First-principles data

Task: estimate the HSE12 result for trigonal Hf1 Mo3 Se2 Te6 [P3m1, trigonal].
Answer: average DOS within approximately ±0.4 eV of the Fermi level 0.089 states/eV per atom